Calculated properties

B3LYP-D3(BJ) run on HF with trifluoroacetic acid, 185 °C, 3000 Pa (remark: the pressure is the additive's, beside 1,000 Pa of HF) finished: saddle-point energy on oxide with the helper molecule = 0.26 eV